[r2SCAN+U] La2CoCrO6 (space group R-3): conduction-band effective mass parallel to the ab plane = 1.4 mₑ, me* along c = 1.6 mₑ